r²SCAN+rVV10 gives one Sb atom on free-standing monolayer 1H-WSe2 with O in place of one Se of the upper face (where it lands from below) a net Bader charge of Sb of 0.05 e, a site-projected moment of Sb (Hirshfeld scheme) of 2.71 μB, a net spin moment of 3 μB and a d_min(Sb–Se) of 3.65 angstrom. DFT-r2SCAN predicts that amorphous Al2O3 with one added Sb atom (defect charge +1, ensemble average over cells) (remark: a learned potential made the glass) has a Q_Bader(Sb) at the initial minimum of the migration path of 0.66 e, a total magnetic moment in the initial state of migration of 0 μB, a distance between Sb and the closest neighboring atom in the initial configuration for migration of 2.11 angstrom and a strain energy of the amorphous host at the initial state of the hop of 2.58 eV.